DFT results

At the DFT-HSE06 level, BaSrMgS2I2 (#63) shows a formation energy per atom of -1.94 eV atom⁻¹.